Q: What does r2SCAN+rVV10 give for tetragonal Cs3Ag2I [P4/mmm] (-1.5% uniaxial strain along [100])?
A: The computed band gap E_g is 0.48 eV.

Q: What does HSE06 give for FeCoF6 [R-3]?
A: The computed band gap E_g is 3.88 eV.